formula & space group & case & theory & remark & C$_Q$(⁹¹Zr) [MHz] & nuclear quadrupole coupling asymmetry η & spin density integrated over the atom's Voronoi cell [electrons] & site-projected net spin of s character (PAW sphere) [electrons] & local p-channel spin population (PAW-sphere projection) [electrons] & d-orbital spin population in the atom's PAW sphere [electrons] \\
\hline
monoclinic ZrO$_2$ & No. 14 & F interstitial next to a Cl-for-O substitution, charge +1, spin 1/2, on the O site with 3 Zr at a mean 2.09 Å, about C1 symmetry, nucleus: Zr with 7 O at 2.04 to 2.36 Å and 1 Cl at 2.92 Å, 2.18 Å from the atom with the most spin & hybrid DFT (HSE06) & this charge is never the stable one & 25.6 & 0.62 & -0.013 & -0.002 & -0.001 & -0.009 \\